[PET-MAD-S 1.6 (machine-learned potential)] Sr2Pd4As3Pb in P-4m2, no. 115: G_VRH = 27.22 GPa, Young's modulus (Voigt–Reuss–Hill average) = 73.78 GPa, elastic stiffness c11 = 120.1 GPa, elastic stiffness c12 = 53.53 GPa, elastic stiffness c13 = 75.31 GPa, elastic stiffness c33 = 119.7 GPa